Calculated properties

We ran DFT-HSE06 on a B dopant on a N site (B_N) in wurtzite GaN (q = +4, B displaced from the lattice site on relaxation, similar to a vacancy–interstitial complex) (remark: from a small supercell, whose images affect the defect strongly; the force constants are rough) and found that its B–N stretching force constant for the nearest N among the neighbors of B and of its initial site is 14.3 eV/Å², its k_stretch(B–N) for the 2nd–3rd nearest N neighbouring B or its starting site is 13.2 eV/Å², its B–Ga stretching force constant for the 3 nearest Ga atoms among the neighbors of B and of its initial site is 7.5 eV/Å², its stretching constant k(B–Ga) for the 4th–5th nearest Ga among atoms neighboring B or its starting site is 3.1 eV/Å², its longitudinal spring constant between boron and its 6th nearest gallium atom among the neighbors of its relaxed and initial positions is 0.4 eV/Å² and its longitudinal spring constant between boron and its 7th nearest gallium atom among the neighbors of its relaxed and initial positions is 0.1 eV/Å².
We ran ωB97M-V//ωB97X-D3(BJ) on the gas-phase dissociation SnMeEt⁺ → SnMe⁺ + C2H5 (remark: not checked against measurements) and found that its dissociation energy at 0 K is 1.38 eV.
When one impact of a neutral 36 eV Ar atom on C(0001) (graphite) (at normal incidence, aiming point 0.1 Å from the center of the largest gap between surface atoms, line of incidence 1.32 and 1.36 Å from two surface C atoms, substrate at 0 K, depths relative to the highest substrate atom, positive into the substrate) is calculated with r2SCAN molecular dynamics (remark: one trajectory, not a mean), the slab KE at t = 1 fs is 0.00 eV, the slab KE at t = 5.9 fs is 0.00 eV, the slab KE at t = 10.9 fs is 0.07 eV, the slab KE at t = 16.6 fs is 1.77 eV, the slab KE at t = 19.4 fs is 4.57 eV and the slab KE at t = 37.2 fs is 14.27 eV.
We ran r2SCAN-D4//ωB97X-D3(BJ) on gaseous GeH2I2 (name: diiodogermane) (remark: this method's mean absolute error is over its lab check's limit) and found that its VIE is 9.13 eV.
We ran transition-state theory on HSE06-D3(BJ)//r2SCAN+rVV10 on the reaction AsH3(g) → AsH2* + H* (dissociative adsorption; AsH2 goes to the Ga atom and H to the As atom) at two top atoms that surface each other across a trough (bare Ga and bare As) on clean GaAs(110) (1.35 nm² cell) (remark: r2SCAN+rVV10 missed its lab check on barriers) and found that its log10 of the number of barrier crossings per second per free site from the gas at 1 Torr, 550 °C is 4.6, its log10 of the number of barrier crossings per second per free site from the gas at 1 Torr, 700 °C is 4.3, its lg(k/s⁻¹), adsorbed state → TS, at 400 °C is 9.4, its lg(k/s⁻¹), adsorbed state → TS, at 550 °C is 9.9 and its lg(k/s⁻¹), adsorbed state → TS, at 700 °C is 10.3.
We ran r2SCAN-D4//ωB97X-D3(BJ) on the reaction TaH₅(g) + e⁻ → TaH₄⁺(g) + H(g) + 2e⁻ (remark: not checked against measurements) and found that its thermochemical threshold at 0 K is 10.58 eV.
We ran transition-state theory on HSE06-D3(BJ)//r2SCAN+rVV10 on the reaction Ru(CO)3(tmm·H)* + H2 → RuH(CO)3* + tmm·H2 on amorphous SiO₂ at a coverage of 4.1 OH/nm² after conversion of one O-H* site to O-Ru(CO)₃(tmm·H)* by Ru(tmm)(CO)₃ with no gaseous byproduct (1.45 nm² slab cell, gas phase at 10 Pa) (remark: not checked against measurements; one patch of a glass that a learned potential made; the slab has a lower form) and found that its Arrhenius activation energy at 250 °C, relative to the adsorbed state is 1.06 eV, its log10 k_fwd (k_fwd in s⁻¹, adsorbed reactant) at 250 °C is 1.8, its decadic logarithm of the reverse reaction rate constant, k in s⁻¹, at 250 °C is 5.4, its Arrhenius activation energy for desorption of the gaseous product at 250 °C is 0.35 eV, its common logarithm of k_des in s⁻¹ for the volatile product at 250 °C is 12.7 and its lg of the reactive collision probability at the surface at 250 °C is -11.5.
We ran r2SCAN+rVV10//rev-vdW-DF2 on the CH₂C(CH)CH₂* + O* → CH₂C(C)CH₂* + OH* step on the (101̄1) surface of Ru (remark: the same calculation in rev-vdW-DF2 missed its lab check) and found that its activation energy relative to the separately adsorbed reactants is 1.32 eV.
We ran r2SCAN+rVV10 on Sb_6 on clean β-Mo₂N(001) (most favorable adsorption geometry found, cluster unreacted with the surface) (remark: this method missed its lab check; a much lower form may have been missed; the slab's magnetism may be an artefact) and found that its single-atom removal energy, referenced to an isolated adatom on the surface is 0.76 eV.
When Fe on Ti's site in rutile TiO2 (P42/mnm) (charge +2, spin 2, about Cs symmetry, nucleus: Fe with 6 O at 1.76 to 1.91 Å, part of the defect and with the most spin) is calculated with DD-PBE0 on HSE06 geometries (remark: transition-metal guests' couplings missed their lab check; the orbital term is left out, and may be large), the ⁵⁷Fe isotropic HFC constant is -11.8 MHz and the iron-57 axial hyperfine constant (A∥ − A_iso)/2 is -0.87 MHz.
We ran rev-vdW-DF2 on the reaction Ti(N(CH3)2)2(NH2)(Cp)* + H* → Ti(N(CH3)2)(NH2)(Cp)* + HN(CH3)2* on N/Ti-terminated TiN(100) and found that its Ti-N bond length in the transition state (breaking bond) is 2.74 Å, its dTS(N-H), forming bond is 1.38 Å, its magnitude of the imaginary vibrational wavenumber at the saddle point, slab kept rigid is 1109 cm^-1, its q_Bader(ads) at the TS is -0.32 e and its zero-point energy correction to the forward activation energy is 0.02 eV.
We ran scalar-relativistic r2SCAN on a pair of neutral I and Xe atoms in vacuum (lowest electronic state found, classical scattering, repulsive part of the potential, Xe projectile on a stationary I target, lab-frame energy) (remark: not checked against measurements) and found that its nuclear stopping cross section at 203 eV is 674 eV Å², its nuclear stopping cross section at 610 eV is 1230 eV Å², its nuclear stopping cross section at 2035 eV is 2240 eV Å² and its nuclear stopping cross section at 6104 eV is 3520 eV Å².
When adsorbed Mo(C₆H₆)₂ on a bare monoclinic WO₃ (001) surface (undissociated, 0.92 molecules/nm²) is calculated with r2SCAN+rVV10 (remark: the gap nearly closes, so it's sensitive to the cell and method), the minimum C-W distance between adsorbate C and surface W is 3.07 Å and the largest change in Mo-C bond length on adsorption is -0.049 Å.
When the recoil ejection of F from the surface of Si(100)-(2×1), with one H on each dimer atom, then modified (H replaced by F: 5.1 per nm²) (kick along the outward normal to the F atom, which has 1 F-Si bond to the surface and is outermost, 1.18 nm² cell at 0 K, one trajectory after a recoil of 6.846 eV) is calculated with r2SCAN molecular dynamics, the restoring force F acting on the recoiling F atom at 6.76 fs is 4.07 eV/Å, the restoring force F acting on the recoiling F atom at 14.92 fs is 3.11 eV/Å, the restoring force F acting on the recoiling F atom at 23.92 fs is 2.29 eV/Å, the restoring force F acting on the recoiling F atom at 35.92 fs is 1.17 eV/Å and the restoring force F acting on the recoiling F atom at 52.42 fs is 0.48 eV/Å.
When a pair of neutral Zn and Cd atoms in vacuum (energies in the center-of-mass system, classical scattering by the repulsive branch of the lowest state identified) is calculated with scalar-relativistic CCSD(T) (remark: not checked against measurements), the momentum transfer cross-section σmt at a collision energy of 100 eV is 4.45 Å².
We ran B3LYP-D4/C-PCM with no outer waters on [Cu(C₂O₄)(H₂O)₄]⁰(aq) (octahedral, doublet, ligand bound by 2 carboxyl O; ligand, in any protonation state: oxalate) and found that its shortest Cu–ligand bond distance among the carboxyl O donors is 1.967 Å, its longest Cu–O(carboxyl) bond length is 1.972 Å, its shortest Cu–Ow bond distance is 2.042 Å and its length of the longest copper–water bond is 2.399 Å.
We ran RPBE//rev-vdW-DF2 on CH₃C overlayer on Cu(111) (0.9 nm² surface supercell) and found that its E_form per adsorbate (mean, 1.1 nm⁻², reference states CH₄(g), H₂(g)) is 3.45 eV, its E_form per adsorbate (mean, 2.2 nm⁻², reference states CH₄(g), H₂(g)) is 3.43 eV, its E_form per adsorbate (mean, 3.3 nm⁻², reference states CH₄(g), H₂(g)) is 3.43 eV, its E_form per adsorbate (mean, 4.4 nm⁻², reference states CH₄(g), H₂(g)) is 3.42 eV, its E_form per adsorbate (mean, 5.5 nm⁻², reference states CH₄(g), H₂(g)) is 3.54 eV and its E_form per adsorbate (mean, 6.7 nm⁻², reference states CH₄(g), H₂(g)) is 3.65 eV.
When the etch step (*Ge)GeCl3 + *Ge-Cl → *Ge-*Ge + GeCl4(g), where the two that stay were already bonded before the step (GeCl4 leaving, with a neighbour's Cl; once the site has reacted with 2 Cl2) on Ge(100)-(2×1), with one Cl on each dimer atom (1.28 nm² cell) is calculated with rev-vdW-DF2//r2SCAN+rVV10 (remark: r2SCAN+rVV10 missed its lab check on barriers; includes a rearrangement after desorption; includes the strain of a crowded layer), the highest overall barrier between any state and a later state, with the desorption step counted is 0.21 eV.
When a (001) superlattice of rock-salt MgO and BeO (1 and 1 cation planes in turn, stress-free, space group P21, pseudocubic axes a ≤ b) is calculated with PBEsol on r2SCAN+rVV10 geometries (remark: this method missed its lab check; the rock-salt cell is probably only metastable), the ε∞ along a is 3.07, the ε∞ (E ∥ b) is 3.01 and the ε^∞_cc is 3.10.
When the reaction Al(Me-amd)(C2H5)2* → Al(C2H5)2* + Me-amd* on Al-terminated θ-CuAl2(001) (Me-amd: N,N'-dimethylacetamidinate) is calculated with harmonic transition-state theory on rev-vdW-DF2 (remark: this method missed its lab check on barriers; a lower path, on which other bonds change too, may exist; DFT didn't follow the whole path), the base-10 logarithm of the forward reaction rate constant in s⁻¹ at 200 °C is -1.0, the base-10 logarithm of the forward reaction rate constant in s⁻¹ at 300 °C is 1.6, the base-10 logarithm of the forward reaction rate constant in s⁻¹ at 400 °C is 3.5, the log10 of the reverse rate coefficient in s⁻¹ per surface site at 300 °C, for unit coverages of the reacting species is 2.0 and the log10 of the reactive sticking probability at 300 °C is -5.0.
When polar orthorhombic (Pca21) Hf₀.₅Zr₀.₅O₂ with La on 12.5% of the cation sites and Nb on 12.5% of the cation sites (fully relaxed, single Hf₁₂Zr₁₂La₄Nb₄O₆₄ SQS) is calculated with r2SCAN+rVV10, the mass per unit volume is 7.736 g/cm³ and the effective polar phonon frequency is 260 cm^-1.
When the reaction W(CO)6 → W(CO)5* + CO* on bare W(110) (1.13 nm² cell) is calculated with rev-vdW-DF2//r2SCAN+rVV10 (remark: r2SCAN+rVV10 missed its lab check on barriers; a lower path may exist; other bonds change too; the adsorbed molecule has a nearly broken bond), the activation energy from the adsorbed state is 0.16 eV.
When Sb on Se's site in free-standing monolayer 1T-PtSe2 is calculated with r2SCAN+rVV10 (remark: not checked against measurements), the neutral formation energy referenced to solid Sb and solid Se is 1.11 eV.
When the nitrogen dangling bond backed by one aluminum and two gallium atoms in the vicinity of the Al₂O₃/Al₀.₂₅Ga₀.₇₅N(0001) interface (1.1 Å into the Al0.25Ga0.75N from interface 2, the N face, (000-1), of Al0.25Ga0.75N against Al2O3, total charge +1, reaction: among the atoms of N-H + H on an anion, a step that breaks N-H and O-H and forms N-H and O-H) is calculated with DFT-HSE06 (remark: one path at one site in one model; not checked against measurements), the total-energy change from initial to final state is 0.00 eV.